[PBEsol with a finer k-mesh on r2SCAN+rVV10 geometries] wurtzite-phase Al0.67Sc0.33N(0001) layer between two platinum (111) contacts held at the same potential, 8 cation planes thick, ordered alloy with zigzag chains of the rarer cation, fcc Pt strained to fit the film, abrupt single-domain model, polarized from bottom to top, with one added N atom in the bottom electrode, one per 55 Å², neutral cell (remark: not checked against measurements): formation energy of the added N, relative to N2 at 0 K, uncorrected = 0.92 eV